{"compound": "amorphous Al2O3 with 7.2 OH/nm²", "system": "reaction O-H* + MoO2Cl2 → O-MoO2Cl* + HCl at a full inhibitor layer of pivalic acid (bound by tBuCOOH + OH* → C5H9O2* + H2O; 3.6 per nm²), surface cell area 1.11 nm², p = 10 Pa", "method": "transition-state theory on rev-vdW-DF2//r²SCAN+rVV10", "remark": "not checked against measurements; a higher saddle may lie on the way; from a constrained structure, not a true saddle; one patch of a glass that a learned potential made; other bonds change too; the slab has a lower form; the true top may be higher; with estimated vibrations", "log10 of the net rate per site in s⁻¹ at 250 °C, for this reaction in the absence of competing ones": -25.6, "log10 of the net rate per site in s⁻¹ at 400 °C, for this reaction in the absence of competing ones": -20.0, "log10 of the net rate per site in s⁻¹ at 550 °C, for this reaction in the absence of competing ones": -16.3}
{"compound": "amorphous SiO2 with 4.1 OH/nm²", "system": "reaction O-H* + HfCl4 → O-HfCl3* + HCl at a full inhibitor layer of butyl(dimethylamino)dimethylsilane (bound by SiMe2(nBu)(NMe2) + H* → SiC6H15* + C2H7N; 2.1 per nm²), less one molecule per cell,, surface cell area 1.45 nm², p = 10 Pa", "method": "transition-state theory on ωB97M-V//r²SCAN+rVV10", "remark": "not checked against measurements; one patch of a glass that a learned potential made; the slab has a lower form; with estimated vibrations", "log10 of the net rate per site in s⁻¹ at 150 °C, for this reaction in the absence of competing ones": 3.4, "log10 of the net rate per site in s⁻¹ at 250 °C, for this reaction in the absence of competing ones": 2.7, "log10 of the net rate per site in s⁻¹ at 350 °C, for this reaction in the absence of competing ones": 2.1}
{"compound": "amorphous HfO2 with 6.7 OH/nm²", "system": "reaction C4H12NOSi* + H2O → C4H13NOSi + OH* at a full inhibitor layer of bis(dimethylamino)dimethylsilane (bound by SiMe2(NMe2)2 + H* → SiC4H12N* + C2H7N; 1.7 per nm²), surface cell area 1.19 nm², p = 10 Pa", "method": "transition-state theory on r²SCAN+rVV10", "remark": "this method missed its lab check on layers' densities and losses; one patch of a glass that a learned potential made", "log10 of the net rate per site in s⁻¹ at 150 °C, for this reaction in the absence of competing ones": -4.0, "log10 of the net rate per site in s⁻¹ at 250 °C, for this reaction in the absence of competing ones": -1.9, "log10 of the net rate per site in s⁻¹ at 350 °C, for this reaction in the absence of competing ones": -0.4, "log10 of the net rate per site in s⁻¹ at 450 °C, for this reaction in the absence of competing ones": 0.6}
{"compound": "amorphous Si3N4 with 4.3 NH2 and 4.3 NH per nm²", "system": "reaction BuSH → SBu* + H* (by S-H scission, opening one of the surface's Si-N bonds; BuSH = butanethiol), 1.16 nm² cell, gas at 10 Pa", "method": "transition-state theory on optB88-vdW//r²SCAN+rVV10", "remark": "r2SCAN+rVV10 missed its lab check on sticking probabilities; its edge-sharing tetrahedra may be unusually reactive; one patch of a glass that a learned potential made; the product can fall back, so it assumes a further step that takes 1 s; the slab has a lower form; with estimated vibrations", "log10 of the net rate per site in s⁻¹ at 150 °C, for this reaction in the absence of competing ones": -5.4, "log10 of the net rate per site in s⁻¹ at 250 °C, for this reaction in the absence of competing ones": -7.1, "log10 of the net rate per site in s⁻¹ at 350 °C, for this reaction in the absence of competing ones": -8.2, "log10 of the net rate per site in s⁻¹ at 450 °C, for this reaction in the absence of competing ones": -9.1}
{"compound": "clean W(110) surface", "system": "reaction Ru(EtCp)2 → Ru(EtCp)* + EtCp* (Ru(EtCp)2 = bis(ethylcyclopentadienyl)ruthenium) at a full inhibitor layer of butylphosphonic acid (bound by BuPO3H2 → PC4H10O3* + ½ H2; 5.4 per nm²), surface cell area 1.48 nm², p = 10 Pa", "method": "transition-state theory on optB88-vdW//r²SCAN+rVV10", "remark": "not checked against measurements; a surface atom is drawn up, over an unknown barrier; from a constrained structure, not a true saddle; its electronic state is in doubt; the final products' energy is unknown; with estimated vibrations", "log10 of the net rate per site in s⁻¹ at 150 °C, for this reaction in the absence of competing ones": -101.8, "log10 of the net rate per site in s⁻¹ at 250 °C, for this reaction in the absence of competing ones": -82.7, "log10 of the net rate per site in s⁻¹ at 350 °C, for this reaction in the absence of competing ones": -69.7}
{"compound": "clean Mo(110) surface", "system": "reaction BuCHCH2 → C6H11* + H* (by C-H scission; BuCHCH2 = 1-hexene), surface cell area 1.12 nm², p = 10 Pa", "method": "transition-state theory on optB88-vdW//r²SCAN+rVV10", "remark": "r2SCAN+rVV10 missed its lab check on sticking probabilities", "log10 of the net rate per site in s⁻¹ at 150 °C, for this reaction in the absence of competing ones": 4.4, "log10 of the net rate per site in s⁻¹ at 250 °C, for this reaction in the absence of competing ones": 4.4, "log10 of the net rate per site in s⁻¹ at 350 °C, for this reaction in the absence of competing ones": 4.4, "log10 of the net rate per site in s⁻¹ at 450 °C, for this reaction in the absence of competing ones": 4.3}
{"compound": "clean TiN(100)", "system": "reaction MoOF4 → MoOF4* (between the inhibitors) at a full inhibitor layer of butanethiol (bound by BuSH → C4H9S* + ½ H2; 5.6 per nm²), less one molecule per cell,, surface cell area 1.78 nm², p = 10 Pa", "method": "transition-state theory on r²SCAN+rVV10", "remark": "not checked against measurements; from a constrained structure, not a true saddle; other bonds change too; the adsorbed precursor is ionized, so this holds only at about one per cell; the product can fall back, so it assumes a further step that takes 1 s; the reference layer relaxed to a lower form; the top may be a constrained point on the way into the layer; with estimated vibrations", "log10 of the net rate per site in s⁻¹ at 250 °C, for this reaction in the absence of competing ones": 3.3, "log10 of the net rate per site in s⁻¹ at 400 °C, for this reaction in the absence of competing ones": 1.4, "log10 of the net rate per site in s⁻¹ at 550 °C, for this reaction in the absence of competing ones": -1.4}
{"compound": "clean Ru(0001) surface", "system": "reaction Hf(OtBu)4 → Hf(OtBu)3* + OtBu* (Hf(OtBu)4 = tetrakis(tert-butoxo)hafnium) at a full inhibitor layer of butanethiol (bound by BuSH → C4H9S* + ½ H2; 5.7 per nm²), surface cell area 1.57 nm², p = 10 Pa", "method": "transition-state theory on optB88-vdW//r²SCAN+rVV10", "remark": "not checked against measurements; a surface atom is drawn up, over an unknown barrier; from a constrained structure, not a true saddle; the final products' energy is unknown; with estimated vibrations", "log10 of the net rate per site in s⁻¹ at 150 °C, for this reaction in the absence of competing ones": -104.0, "log10 of the net rate per site in s⁻¹ at 250 °C, for this reaction in the absence of competing ones": -85.1, "log10 of the net rate per site in s⁻¹ at 350 °C, for this reaction in the absence of competing ones": -72.3}
{"compound": "clean Cu(111) surface", "system": "reaction Ru(tmm)(CO)3 → Ru(CO)3* + tmm* (Ru(tmm)(CO)3 = tricarbonyl(trimethylenemethane)ruthenium) at a full inhibitor layer of benzenethiol (bound by PhSH → C6H5S* + ½ H2; 5.4 per nm²), surface cell area 1.48 nm², p = 10 Pa", "method": "transition-state theory on r²SCAN+rVV10", "remark": "not checked against measurements; a surface atom is drawn up, over an unknown barrier; from a constrained structure, not a true saddle; its electronic state is in doubt; the final products' energy is unknown; with estimated vibrations", "log10 of the net rate per site in s⁻¹ at 150 °C, for this reaction in the absence of competing ones": -41.3, "log10 of the net rate per site in s⁻¹ at 250 °C, for this reaction in the absence of competing ones": -33.5, "log10 of the net rate per site in s⁻¹ at 350 °C, for this reaction in the absence of competing ones": -28.2}
{"compound": "amorphous Ta2O5 with 4.7 OH/nm²", "system": "reaction O-H* + MoCl5 → O-MoCl4* + HCl at a full inhibitor layer of butanethiol (bound by BuSH + OH* → C4H9S* + H2O; 3.1 per nm²), surface cell area 1.27 nm², p = 10 Pa", "method": "transition-state theory on HSE06-D3(BJ)//r²SCAN+rVV10", "remark": "not checked against measurements; from a constrained structure, not a true saddle; one patch of a glass that a learned potential made; other bonds change too; the reference layer relaxed to a lower form; the slab has a lower form; with estimated vibrations", "log10 of the net rate per site in s⁻¹ at 250 °C, for this reaction in the absence of competing ones": 4.1, "log10 of the net rate per site in s⁻¹ at 400 °C, for this reaction in the absence of competing ones": 4.1, "log10 of the net rate per site in s⁻¹ at 550 °C, for this reaction in the absence of competing ones": 4.0}
{"compound": "Cu2O(100) model of the Cu native oxide, with 5.6 bridging OH sites per nm²", "system": "reaction C3H9Si* + H2O → C3H10OSi + H* at a full inhibitor layer of (dimethylamino)trimethylsilane (bound by SiMe3(NMe2) + H* → SiC3H9* + C2H7N; 2.8 per nm²), surface cell area 1.43 nm², p = 10 Pa", "method": "transition-state theory on optB88-vdW//r²SCAN+rVV10", "remark": "r2SCAN+rVV10 missed its lab check on layers' densities and losses; with estimated vibrations", "log10 of the net rate per site in s⁻¹ at 150 °C, for this reaction in the absence of competing ones": -11.6, "log10 of the net rate per site in s⁻¹ at 250 °C, for this reaction in the absence of competing ones": -8.8, "log10 of the net rate per site in s⁻¹ at 350 °C, for this reaction in the absence of competing ones": -6.8, "log10 of the net rate per site in s⁻¹ at 450 °C, for this reaction in the absence of competing ones": -5.4}